Calculated properties

Task: estimate the rev-vdW-DF2 with HSE06 band edges result for Cd_Si in sinoite (disilicon dinitride oxide) (with the pure elements as reservoirs) (remark: not converged with the cell's size; not checked against measurements).
Answer: ΔHf (EF = E_VBM + Eg/2) 5.99 eV and q minimizing the formation energy E_f(q) at EF = Eg/2 above the VBM -2 e

Task: estimate the r2SCAN with HSE06 band edges result for Er on Al's site in zinc-blende AlAs (F-43m) (with the pure elements as reservoirs) (remark: the guest's 4f shell is frozen; not checked against measurements).
Answer: ΔHf (EF = E_VBM + Eg/2) -0.22 eV and q minimizing the formation energy E_f(q) at EF = Eg/2 above the VBM 0.00 e

Q: What does r2SCAN+rVV10 with HSE06 band edges give for B on Al's site in In3AlAs4 (P-43m) (an ordered alloy, with the pure elements as reservoirs) (remark: not checked against measurements)?
A: The ΔHf (EF = E_VBM + Eg/2) is 2.41 eV and the q minimizing the formation energy E_f(q) at EF = Eg/2 above the VBM is 0.00 e.

Task: estimate the hybrid DFT (HSE06) result for Naᵢ in 3C-silicon carbide (with the pure elements as reservoirs) (remark: a lower state may be missing; not checked against measurements).
Answer: ΔHf (EF = E_VBM + Eg/2) 6.46 eV, q minimizing the formation energy E_f(q) at EF = Eg/2 above the VBM 1 e and E_form at the VBM (q = +1) 5.35 eV

Q: What does r2SCAN with HSE06 band edges give for Re on Al's site in α-Al2O3 (R-3c) (with the pure elements as reservoirs) (remark: not checked against measurements)?
A: The ΔHf (EF = E_VBM + Eg/2) is 7.27 eV and the q minimizing the formation energy E_f(q) at EF = Eg/2 above the VBM is 1 e.

Task: estimate the rev-vdW-DF2 with HSE06 band edges result for Siᵢ in A-lanthana (with the pure elements as reservoirs) (remark: a lower state may be missing; an unsure finite-size correction; not checked against measurements).
Answer: ΔHf (EF = E_VBM + Eg/2) 1.03 eV and q minimizing the formation energy E_f(q) at EF = Eg/2 above the VBM 4 e

Q: What does rev-vdW-DF2 with HSE06 band edges give for B on Hf's site in HfZrO4 (P21) (an ordered alloy, with the pure elements as reservoirs) (remark: not checked against measurements)?
A: The ΔHf (EF = E_VBM + Eg/2) is 5.32 eV and the q minimizing the formation energy E_f(q) at EF = Eg/2 above the VBM is -1 e.

Task: estimate the rev-vdW-DF2 with HSE06 band edges result for H_O in wurtzite beryllium oxide (P6₃mc) (with the pure elements as reservoirs) (remark: not checked against measurements).
Answer: ΔHf (EF = E_VBM + Eg/2) 6.70 eV and q minimizing the formation energy E_f(q) at EF = Eg/2 above the VBM 1 e

Q: What does hybrid DFT (HSE06) give for Gd_C in cubic diamond (carbon) (with the pure elements as reservoirs) (remark: not converged with the cell's size; the guest's 4f shell is frozen; not checked against measurements)?
A: The ΔHf (EF = E_VBM + Eg/2) is 17.48 eV, the q minimizing the formation energy E_f(q) at EF = Eg/2 above the VBM is -1 e, the E_form at the VBM (q = +2) is 16.42 eV, the E_form at the VBM (q = +1) is 16.72 eV, the E_form at the VBM (q = 0) is 17.84 eV and the E_form at the VBM (q = -1) is 20.12 eV.

Task: estimate the rev-vdW-DF2 with HSE06 band edges result for Oᵢ in rhombohedral aluminium fluoride (with the pure elements as reservoirs) (remark: a lower state may be missing; not checked against measurements).
Answer: ΔHf (EF = E_VBM + Eg/2) 2.88 eV and q minimizing the formation energy E_f(q) at EF = Eg/2 above the VBM 0.00 e

Task: estimate the r2SCAN with HSE06 band edges result for Ag on Si's site in zinc-blende GeSi (F-43m) (with the pure elements as reservoirs) (remark: not checked against measurements).
Answer: ΔHf (EF = E_VBM + Eg/2) 2.32 eV and q minimizing the formation energy E_f(q) at EF = Eg/2 above the VBM 0.00 e

Q: What does rev-vdW-DF2 with HSE06 band edges give for Mg_Y in C-type yttria (on the 24d site with 6 O neighbours at a mean 2.28 Å, with the pure elements as reservoirs) (remark: not checked against measurements)?
A: The ΔHf (EF = E_VBM + Eg/2) is 3.69 eV and the q minimizing the formation energy E_f(q) at EF = Eg/2 above the VBM is -1 e.

Q: What does hybrid DFT (HSE06) give for Si on Al's site in zinc-blende AlP (F-43m) (with the pure elements as reservoirs) (remark: not checked against measurements)?
A: The ΔHf (EF = E_VBM + Eg/2) is 1.03 eV, the q minimizing the formation energy E_f(q) at EF = Eg/2 above the VBM is 1 e and the E_form at the VBM (q = +1) is -0.11 eV.

Task: estimate the r2SCAN with HSE06 band edges result for Se_As in CuAu-ordered GaAlAs₂ (P4̄m2) (an ordered alloy, with the pure elements as reservoirs) (remark: not checked against measurements).
Answer: ΔHf (EF = E_VBM + Eg/2) -0.20 eV and q minimizing the formation energy E_f(q) at EF = Eg/2 above the VBM 1 e

Q: What does rev-vdW-DF2 with HSE06 band edges give for As on Al's site in Al7BN8 (Cm) (an ordered alloy, on the 4b site with 4 N neighbours at a mean 1.90 Å, with the pure elements as reservoirs) (remark: not checked against measurements)?
A: The ΔHf (EF = E_VBM + Eg/2) is 4.85 eV and the q minimizing the formation energy E_f(q) at EF = Eg/2 above the VBM is 2 e.

Task: estimate the rev-vdW-DF2 with HSE06 band edges result for Alᵢ in β-silicon nitride (with the pure elements as reservoirs) (remark: a lower state may be missing; not checked against measurements).
Answer: ΔHf (EF = E_VBM + Eg/2) 3.84 eV and q minimizing the formation energy E_f(q) at EF = Eg/2 above the VBM 1 e

Q: What does hybrid DFT (HSE06) give for Pt_Cu in cuprite copper(I) oxide (with the pure elements as reservoirs) (remark: a hybrid suits this metal reservoir poorly; not checked against measurements)?
A: The ΔHf (EF = E_VBM + Eg/2) is 1.08 eV, the q minimizing the formation energy E_f(q) at EF = Eg/2 above the VBM is 0.00 e, the E_form at the VBM (q = 0) is 1.08 eV and the E_form at the VBM (q = -1) is 2.25 eV.

Task: estimate the r2SCAN with HSE06 band edges result for Si_Ge in hexagonal germania (with the pure elements as reservoirs) (remark: not checked against measurements).
Answer: ΔHf (EF = E_VBM + Eg/2) -3.69 eV and q minimizing the formation energy E_f(q) at EF = Eg/2 above the VBM 0.00 e

Q: What does r2SCAN+rVV10 with HSE06 band edges give for Si_S in wurtzite cadmium sulphide (P6₃mc) (in the growth that favours it most, with chemical potentials relative to the elements of 0 eV for Si and -1.57 eV for S) (remark: not checked against measurements)?
A: The ΔHf (EF = E_VBM + Eg/2) is 2.95 eV.

Q: What does rev-vdW-DF2 with HSE06 band edges give for Pb on Si's site in α-quartz SiO2 (P3221) (with the pure elements as reservoirs) (remark: not converged with the cell's size; not checked against measurements)?
A: The ΔHf (EF = E_VBM + Eg/2) is 7.52 eV and the q minimizing the formation energy E_f(q) at EF = Eg/2 above the VBM is 0.00 e.

Task: estimate the hybrid DFT (HSE06) result for Zr_Hf in monoclinic hafnia (with the pure elements as reservoirs) (remark: a hybrid suits this metal reservoir poorly; not checked against measurements).
Answer: ΔHf (EF = E_VBM + Eg/2) 0.12 eV, q minimizing the formation energy E_f(q) at EF = Eg/2 above the VBM 0.00 e, E_form at the VBM (q = 0) 0.12 eV and E_form at the VBM (q = -1) 5.68 eV

Task: estimate the rev-vdW-DF2 with HSE06 band edges result for Arᵢ in rock-salt magnesium oxide (with the pure elements as reservoirs) (remark: a lower state may be missing; not checked against measurements).
Answer: ΔHf (EF = E_VBM + Eg/2) 12.37 eV and q minimizing the formation energy E_f(q) at EF = Eg/2 above the VBM 0.00 e

Q: What does r2SCAN+rVV10 with HSE06 band edges give for Crᵢ in 2H-molybdenum disulphide (with the pure elements as reservoirs) (remark: a lower state may be missing; not checked against measurements)?
A: The ΔHf (EF = E_VBM + Eg/2) is 1.04 eV and the q minimizing the formation energy E_f(q) at EF = Eg/2 above the VBM is 1 e.

Q: What does rev-vdW-DF2 with HSE06 band edges give for Hf_Al in InAl₇N₈ (Cm) (an ordered alloy, on the 4b site with 4 N neighbours at a mean 1.89 Å, with the pure elements as reservoirs) (remark: a lower state may be missing; not checked against measurements)?
A: The ΔHf (EF = E_VBM + Eg/2) is 0.31 eV and the q minimizing the formation energy E_f(q) at EF = Eg/2 above the VBM is 1 e.

Q: What does rev-vdW-DF2 with HSE06 band edges give for interstitial Ti in ferroelectric LiTaO3 (R3c) (with the pure elements as reservoirs) (remark: a lower state may be missing; the guest may have taken a host atom's site; not checked against measurements)?
A: The ΔHf (EF = E_VBM + Eg/2) is -5.29 eV and the q minimizing the formation energy E_f(q) at EF = Eg/2 above the VBM is 4 e.

Task: estimate the r2SCAN+rVV10 with HSE06 band edges result for Alᵢ in zinc-blende gallium antimonide (F4̄3m) (with the pure elements as reservoirs) (remark: an unsure finite-size correction; a lower state may be missing; not checked against measurements).
Answer: ΔHf (EF = E_VBM + Eg/2) 2.26 eV and q minimizing the formation energy E_f(q) at EF = Eg/2 above the VBM 1 e

Task: estimate the r2SCAN with HSE06 band edges result for Rh on Si's site in GeSi3 (P-4m2) (an ordered alloy, on the 1c site with 4 Si neighbours at a mean 2.36 Å, with the pure elements as reservoirs) (remark: not checked against measurements).
Answer: ΔHf (EF = E_VBM + Eg/2) 0.41 eV and q minimizing the formation energy E_f(q) at EF = Eg/2 above the VBM 1 e

Q: What does rev-vdW-DF2 with HSE06 band edges give for Ruᵢ in diamond-cubic germanium (Fd3̄m) (with the pure elements as reservoirs) (remark: an unsure finite-size correction; a lower state may be missing; not checked against measurements)?
A: The ΔHf (EF = E_VBM + Eg/2) is 3.06 eV and the q minimizing the formation energy E_f(q) at EF = Eg/2 above the VBM is -1 e.

Q: What does r2SCAN+rVV10 with HSE06 band edges give for N_Te in α-germanium telluride (with the pure elements as reservoirs) (remark: not checked against measurements)?
A: The ΔHf (EF = E_VBM + Eg/2) is 1.26 eV and the q minimizing the formation energy E_f(q) at EF = Eg/2 above the VBM is -1 e.

Task: estimate the hybrid DFT (HSE06) result for Mo_Si in c-silicon (with the pure elements as reservoirs) (remark: a hybrid suits this metal reservoir poorly; not checked against measurements).
Answer: ΔHf (EF = E_VBM + Eg/2) 3.00 eV, q minimizing the formation energy E_f(q) at EF = Eg/2 above the VBM 0.00 e, E_form at the VBM (q = 0) 3.00 eV and E_form at the VBM (q = -1) 4.09 eV

Task: estimate the rev-vdW-DF2 with HSE06 band edges result for Pt_In in zinc-blende indium arsenide (F4̄3m) (with the pure elements as reservoirs) (remark: not checked against measurements).
Answer: ΔHf (EF = E_VBM + Eg/2) 1.21 eV and q minimizing the formation energy E_f(q) at EF = Eg/2 above the VBM 1 e

Task: estimate the rev-vdW-DF2 with HSE06 band edges result for Hf on Ti's site in tetragonal PbTiO3 (P4mm) (with the pure elements as reservoirs) (remark: not checked against measurements).
Answer: ΔHf (EF = E_VBM + Eg/2) -0.66 eV and q minimizing the formation energy E_f(q) at EF = Eg/2 above the VBM 0.00 e